DFT results

| Formula | Case | Theory | Remark | Log10 of the uptake rate on TiSi2(001) over that on SiO2 (150 °C) | Log10 of the uptake rate on TiSi2(001) over that on SiO2 (250 °C) | Log10 of the uptake rate on TiSi2(001) over that on SiO2 (350 °C) |
|---|---|---|---|---|---|---|
| bare C54-TiSi2(001) vs. a-SiO2 (4.1 OH/nm²) | initial uptake of trichloro(cyclopentadienyl)hafnium with no inhibitor, precursor supplied at 10 Pa | transition-state theory on optB88-vdW//r2SCAN+rVV10 (no better than guessing on published processes) | r2SCAN+rVV10 missed its lab check on sticking probabilities; first steps on ideal surfaces, not a film's selectivity; one patch of a glass that a learned potential made; the slab has a lower form; this approach missed its lab check on selectivity; uptake on SiO2 may be too low; uptake on TiSi2(001) may be too high | 0.2 | 1.0 | 1.8 |